Boron replacing germanium (B$_\text{Ge}$) in Ge$_3$N$_4$ (space group I-43d) (1-in-12 replacement) was studied in LDA (remark: doubtful: it includes the strain energy of another functional's geometry), where its energy of substitution equals 0.21 eV.
epsilon-TiO was studied in r²SCAN (remark: doubtful), where its density of electronic states g(E) within roughly 0.2 eV on either side of the Fermi level equals 0.098 states/eV per atom.
Ni$_3$RuSi$_8$ (space group Pm-3m) was studied in PBE, where its theoretical band gap equals 0.00 eV.
Bismuth replacing tellurium (Bi$_\text{Te}$) (next to 3 Sc) in ScSbSeTe$_2$ (space group R3m) (1-in-14 replacement) was studied in LDA (remark: doubtful: it includes the strain energy of another functional's geometry), where its energy of substitution equals 1.81 eV.
Within PBE+D3(BJ), a sheet of SnPt3S8 (space group P-3m1) (1 layer) is found to have an E$_f$ of -0.38 eV atom⁻¹.
the (110) ThSiO$_4$ surface (space group I4$_1$/amd) (12.6 Å thick film) was studied in LDA, where its E$_{vac}$ − E$_{CBM}$ equals 3.15 eV.
TiCrP (space group P-62m) was studied in PBE, where its E$_f$ equals -0.97 eV atom⁻¹.
In$_2$GaAlSb$_3$As (space group Amm2) was studied in HSE06 (remark: doubtful: it includes the strain energy of another functional's geometry), where its energy of mixing ΔE$_{mix}$ (reference states: In$_2$GaAlSb$_4$ and In$_2$GaAlAs$_4$, both in space group Pmm2) equals 13.12 meV atom⁻¹.
The (11-20) surface of BeCdZnSe3 (space group P3m1) (4.0 Å film) was studied in PBEsol+D3(BJ) (remark: doubtful: it includes the strain energy of another functional's geometry), where its γ$_{surf}$ equals 0.49 J/m^2.
Within PBE+D3, the (001) rocksalt BaSe surface (space group Fm-3m) (10.0 Å thick film) is found to have a valence band maximum below the vacuum level of 4.23 eV. As measured, BaSe (cubic, Fm-3m) has an ionisation energy of 4.7 eV (298 K, photoelectric threshold).
HfWO4 (space group Cmmm) was studied in r2SCAN+rVV10, where its density of electronic states g(E) within roughly 0.2 eV on either side of the Fermi level equals 0.734 states/eV per atom.
A neutral tungsten monovacancy (V$_\text{W}$) in TaNbW$_2$S$_8$ (space group Imm2) (24 atoms/cell) was studied in PBE+D3(BJ), where its density of electronic states g(E) within roughly 0.4 eV on either side of the Fermi level equals 0.507 states/eV per atom.
YAlN2 (space group P3m1) was studied in PET-MAD-S 1.6+D3(BJ) (machine-learned potential), where its E$_f$ equals -1.51 eV atom⁻¹.
The (110) surface of Fe2Ni (space group Cmme) (4.6 Å film) was studied in PBEsol (remark: doubtful: the cells may differ in a second way, such as a distortion that only some of them made, so their differences needn't come from the stated change), where its WF equals 4.51 eV.
Mg2Pd3O8 (space group P63mc) was studied in PBEsol, where its lattice parameter a equals 6.054 Å and its cell parameter along the c axis equals 9.043 Å.
Within PBEsol, a neutral arsenic antisite on the aluminum site (As$_\text{Al}$) in AlAs (space group Imm2) (-1.6% biaxial strain in the (110) plane, 32-atom supercell) is found to have an average outward breathing displacement of the defect's nearest neighbours of 0.128 Å and a greatest distance moved by any host atom of 0.176 Å.